Calculated properties

ZrO2 (space group Pca21), interstitial F | r2SCAN (remark: the guest may have taken a host atom's site; this charge state isn't settled) | r<sub>min</sub>(F–Zr), charge state q = +2: 2.18 Å